CoPtCu4 (P-3m1), (10-10) surface, 4.5 Å film / r2SCAN / magnetic moment per atom 0.30 μ_B/atom
24R-SiC (R3m), Ga substituting for Si (site 3 of 8), 12.5% Ga / r2SCAN (remark: doubtful) / total magnetization of the cell 0.292 μB / largest local spin magnetic moment μ_spin 0.177 μB
ordered Cs0.5Rb0.5K2OCl (P4/m, no. 83) / optB88-vdW (remark: doubtful: the cell and its end members may not have kept one structure) / mixing energy relative to RbK2OCl and CsK2OCl in the P4/mbm structure 2.530 meV/atom
ordered Cd2Zr0.5Ti0.5O4 (P2221, no. 17) / r2SCAN / D_calc 6.178 g cm⁻³ / mean nearest-neighbour (NN) spacing 2.073 Å / lattice parameter a 6.549 Å / b 6.557 Å / unit cell dimension c 8.972 Å / mean nearest-neighbour (NN) distance of titanium for a coordination number of 6 1.993 Å
BaLaFeBiO6 (Cm, no. 8) / PBEsol / density of electronic states g(E) within roughly 0.4 eV on either side of the Fermi level 0.294 states/eV per atom / spin polarisation in the vicinity of the Fermi level -11.82 % / largest local spin magnetic moment μ_spin 3.292 μB
NiPSe3 (R-3, no. 148), sheet, 2 layers / HSE06+D3 (remark: not the ground state) / magnetic moment per atom 0.40 μ_B/atom
NaLiPbGeCl6 (R3, no. 146) / PBEsol / bulk modulus K 16 GPa
Pt3Pd2Ga (010) (C2/m, no. 12), 8.4 Å film / HSE06 (remark: doubtful: it includes the strain energy of another functional's geometry) / E_surf 1.76 J/m2
A15 Nb3Te, Ga replacing Nb (GaNb), 1 in 24 / r2SCAN / density of electronic states g(E) within roughly 0.4 eV on either side of the Fermi level 0.548 states/eV per atom
ZrNbGe2Sb2 (P4mm) / r2SCAN / lattice parameter a 3.773 Å / unit cell dimension c 8.483 Å
IrSn4 (100) (P4/nbm, no. 125), 12.7 Å film / LDA / WF 4.43 eV
In2Al5P2As5 (Cm, no. 8), neutral missing Al atom (VAl) (site 1 of 5), 42-atom cell / LDA / computed widest DOS gap near the Fermi level EF 0.944 eV / computed energy gap between occupied and unoccupied states 0.000 eV
Ti4AuZnC2 (P-6m2), Al substituting for Zn, 1 in 4 / r2SCAN+SOC / substitution energy E_sub -0.62 eV
Sc7SnGeTe2 (Cm) / PET-OMat-S (machine-learned potential) / average volume per atom 23.5 Å³/atom
Sc2CF2, neutral missing F atom (VF) in a sheet, 35-atom cell, from the pure elements / SevenNet-l3i5 (machine-learned potential) / defect formation enthalpy ΔHf 5.19 eV
LaCrS3 (Pnma, no. 62), P replacing S (PS) (next to 2 Cr), 1 in 24 / PBEsol / total magnetization of the cell 23 μB / largest local spin magnetic moment μ_spin 2.719 μB
CsKUBr6 (F-43m, no. 216) / PBEsol / largest local spin magnetic moment μ_spin 1.925 μB
CsBiO2 (C2/c, no. 15), Pb replacing Bi (PbBi), 1 in 8 / WC (remark: doubtful: it includes the strain energy of another functional's geometry) / substitution energy E_sub 1.10 eV
AgCdGaTe3 (010) (Cm, no. 8), 8.9 Å film / HSE06 / E_vac − E_CBM 3.52 eV
Y3RhPd2InSn2 (Amm2, no. 38) / SevenNet-0 (machine-learned potential) (remark: doubtful: it relaxed to a cell whose proportions differ from the given one's by over 8%) / lowest zone-center optical phonon frequency (negative if imaginary) 53.29 1/cm
BaPdZnAl (R3m, no. 160), neutral Pd-on-Zn antisite defect (PdZn), 32-atom cell, from the pure elements / r2SCAN / defect formation enthalpy ΔHf -0.52 eV
Ca3PtZn8 (R-3m, no. 166), neutral missing Ca atom (VCa) (16-fold site), 48-atom cell / r2SCAN / density of electronic states g(E) within roughly 0.4 eV on either side of the Fermi level 0.396 states/eV per atom
GaTe (R-3m, no. 166), sheet, 2 layers / GAM / ionization energy 4.80 eV [experiment: GaTe (C2/m): ionisation energy 4.95 eV]
Rh5Zn, (101) film, about 10 Å thick ({331} on the underlying cubic axes), with Pt for the outermost Rh / LDA / density of electronic states g(E) within roughly 0.2 eV on either side of the Fermi level 1.253 states/eV per atom
ordered Ge0.125Si0.875 (P2/c, no. 13), neutral missing Si atom (VSi) (site 4 of 4), 32-atom cell, Si-rich / r2SCAN / defect formation enthalpy ΔHf 4.02 eV
RuCu4Al10 (I4/mmm), Cd substituting for Al (site 1 of 3), 1 in 20 / vdW-DF2 (remark: doubtful: it includes the strain energy of another functional's geometry) / substitution energy E_sub 0.96 eV
Ti5As2S (Pbam, no. 55), P replacing S (PS), 1 in 4 / MACE-MPA-0 (machine-learned potential) / substitution energy E_sub 0.15 eV
Au7Ag2In2 (C2/m, no. 12), neutral Ag-on-Au antisite defect (AgAu) (10-fold site), 33-atom cell / HISS / density of electronic states g(E) within roughly 0.4 eV on either side of the Fermi level 0.258 states/eV per atom
CoAu2Zn5 (100) (I4/mmm, no. 139), 3.9 Å film / HSEsol (remark: doubtful: it includes the strain energy of another functional's geometry) / E_surf 1.17 J/m2
Zr3RuFe2 (101) (P4/mmm, no. 123), 12.0 Å film / PET-OMat-S (machine-learned potential) / E_surf 2.25 J/m2
Co2B (I4/mcm, no. 140), Al replacing B (AlB), 1 in 8 / r2SCAN+rVV10 / density of electronic states g(E) within roughly 0.4 eV on either side of the Fermi level 0.685 states/eV per atom / spin polarisation in the vicinity of the Fermi level -63.02 % / total magnetization of the cell 21.49 μB / largest local spin magnetic moment μ_spin 1.508 μB
PtPd4Se8 (R-3m) / MACE-MPA-0 (machine-learned potential) / modulus of rigidity (Hill average) 11.69 GPa / Hill-averaged Young's modulus 32.61 GPa / second-order elastic constant C11 79.75 GPa / second-order elastic constant C12 49.90 GPa / second-order elastic constant C13 39.15 GPa / second-order elastic constant C33 59.59 GPa